RbMnBr3 (rubidium manganese bromide) (space group P63/mmc, no. 194) | DFT-PBE | maximum spin magnetic moment on a single atom: 4.303 Bohr magnetons; vs experimental value: ordered moment = 3.6 μB (CsNiCl3 type, for Mn, extrapolated to 0 K, neutron diffraction)
TiNi martensite, (0 1 0) slab, film thickness 11.9 Å | EAM (force field) | γ_surf: 1.63 J m-2